Q: What does DFT (PBEsol) give for tetragonal VMo₂O₆(001) (P4₂/mnm) (film thickness 4.2 Å)?
A: The density of states within about 0.2 eV of the Fermi energy is 0.438 states/eV per atom, the spin polarization near the Fermi level is -23.34 % and the largest local spin magnetic moment μ_spin is 0.391 Bohr magnetons.

Task: estimate the DFT-LDA result for K substituting for Cs in Cs2Sb2Al2O7 (P-3m1) (1 in 6).
Answer: theoretical largest gap near EF 3.542 eV and theoretical ε(lowest unoccupied) − ε(highest occupied) 3.542 eV

Task: estimate the WC result for hexagonal MoNbN₂ (P-6m2).
Answer: density of states within about 0.4 eV of the Fermi energy 0.434 states/eV per atom

Q: What does optB88-vdW give for the neutral Ge_Rh defect in tetragonal Rh₂CaBaGe₂ (P4mm) (simulation box of 24 atoms)?
A: The density of states within about 0.4 eV of the Fermi energy is 0.612 states/eV per atom.

Task: estimate the r2SCAN meta-GGA result for a neutral H interstitial in Pd3SbO8 (R-3m) (24-atom cell).
Answer: largest host-atom relaxation distance 0.552 angstrom

Task: estimate the BEEF-vdW result for the As_Si defect (site 3 of 7) in orthorhombic Sn₅Si₇ (Pmm2) (on 1 of 14 sublattice sites).
Answer: theoretical ε(lowest unoccupied) − ε(highest occupied) 0.000 eV

Task: estimate the rVV10 result for a sheet of Ca2HgBr6 (C2/m) (1 layer).
Answer: E_f -1.7 eV atom⁻¹

Task: estimate the mBEEF result for the Ta_Sc defect (14-fold site) in rhombohedral ZnNiPt₂Sc₄ (R-3m) (on 1 of 16 sublattice sites).
Answer: density of states within about 0.4 eV of the Fermi energy 0.634 states/eV per atom

Q: What does SCAN+rVV10 give for tetragonal SnCs₂Cl₄I₂ (I4/mmm)?
A: The theoretical electronic band gap is 1.9 eV.

Q: What does DFT-LDA give for trigonal Cu₂SrBaSi₂(11-20) (P-3m1) (film thickness 4.1 Å) (remark: doubtful: it includes the strain energy of another functional's geometry)?
A: The γ_surf is 1.1 J/m2.

Q: What does HSE06 hybrid DFT give for the neutral V_Rb defect in tetragonal URb₂O₄ (I4/mmm) (simulation box of 35 atoms)?
A: The theoretical largest gap near EF is 3.357 eV, the theoretical ε(lowest unoccupied) − ε(highest occupied) is 0.175 eV, the total spin moment per cell is 1 Bohr magnetons and the largest local spin magnetic moment μ_spin is 0.106 Bohr magnetons.

Q: What does r2SCAN meta-GGA give for orthorhombic HgAg₂GeS₂Se₂(110) (Fmm2) (film thickness 11.5 Å)?
A: The EA is 5.0 eV.

Task: estimate the PET-OMat-S (machine-learned potential) result for MnFeCoPt (P4mm).
Answer: bulk modulus B 156 GPa

Q: What does BLYP give for the neutral Hᵢ defect in hexagonal LiF₂H (P6₃/mmc) (simulation box of 32 atoms) (remark: doubtful)?
A: The theoretical largest gap near EF is 3.205 eV.

Task: estimate the DFT (PBEsol) result for SnSi7C8 (Pmm2) (remark: doubtful).
Answer: static dielectric constant 11

Q: What does r²SCAN+D3(BJ) give for the neutral Mg_Y defect in rhombohedral Y₂MgSiO₆ (R-3) (40 atoms per supercell, pure elements as reference)?
A: The formation enthalpy is 5.6 eV.

Task: estimate the r²SCAN+rVV10 result for the neutral V_Y defect in triclinic MnYGeO₅ (P-1) (32 atoms per supercell, pure elements as reference) (remark: doubtful: it includes the strain energy of another functional's geometry).
Answer: formation enthalpy 10.2 eV

Q: What does r²SCAN+D3(BJ) give for an atomically thin sheet of monoclinic Mo₂Se₃Te (P2/m) (1L)?
A: The E_f is -0.5 eV atom⁻¹.

Q: What does r2SCAN meta-GGA give for the Zr_In defect (11-fold site) in trigonal In₃Ni₂ (P-3m1) (on 1 of 27 sublattice sites) (remark: doubtful: the k-mesh, or the interpolation on it, may be too coarse)?
A: The lattice parameter a is 4.392 angstrom and the unit cell dimension c is 5.287 angstrom.

Q: What does r²SCAN+SOC give for the (001) surface of TiSe2 (Fd-3m) (5.0 Å film)?
A: The EA is 5.1 eV.

Q: What does r2SCAN meta-GGA give for the (100) surface of La2Sc2BiSb (I4mm) (9.0 Å film)?
A: The average distance from each atom to its closest neighbor is 3.155 angstrom, the height difference between the highest and lowest nuclei in the film is 7.122 angstrom and the minimum interatomic distance is 3.016 angstrom.

Task: estimate the r2SCAN meta-GGA result for InSnBi (P3m1).
Answer: density of states within about 0.4 eV of the Fermi energy 0.531 states/eV per atom

Q: What does HSE06 hybrid DFT give for Hf substituting for Ta (site 1 of 3) in Ta3Nb5C4 (P3m1) (1 in 12)?
A: The density of states within about 0.4 eV of the Fermi energy is 0.234 states/eV per atom.

Task: estimate the DFT (PBEsol) result for the O_N defect in tetragonal AgRhBa₂N (P4/mmm) (on 1 of 6 sublattice sites).
Answer: density of states within about 0.4 eV of the Fermi energy 0.401 states/eV per atom

Task: estimate the r2SCAN meta-GGA result for rhombohedral ZnMg₄Se₅(11-20) (R3m) (film thickness 8.3 Å).
Answer: theoretical electronic band gap 3.1 eV

Task: estimate the SevenNet-l3i5 (machine-learned potential) result for Nb substituting for Sc in ScZr4In (C2/m) (1 in 6).
Answer: ΔE_sub 0.7 eV

Q: What does DFT (PBEsol) give for orthorhombic Ni₅Ru (Pmmn)?
A: The net spin moment is 0.4 Bohr magnetons per atom.

Q: What does r2SCAN meta-GGA give for the neutral V_Au defect (site 1 of 7) in orthorhombic CuAu₁₄Ge (Amm2) (32 atoms per supercell, pure elements as reference)?
A: The formation enthalpy is 0.5 eV.

Task: estimate the r²SCAN+SOC result for the La_Y defect in tetragonal Pd₅YCaSi₂ (P4/mmm) (on 1 of 4 sublattice sites) (remark: doubtful: it includes the strain energy of another functional's geometry).
Answer: ΔE_sub 0.2 eV

Q: What does DFT (PBEsol) give for rhombohedral Zn₄SSe₂Te(11-20) (R3m) (film thickness 10.0 Å)?
A: The theoretical electronic band gap is 1.6 eV.

Q: What does HSE03 give for a slab cut parallel to the (10-10) plane of CrLiRb₂I₆ (~14 Å thick, indexed on the ordered crystal's axes)?
A: The EA is 3.8 eV.

Q: What does HISS give for hexagonal Ga₂Al₂BaO₇ (P6₃/m)?
A: The theoretical electronic band gap is 6.9 eV.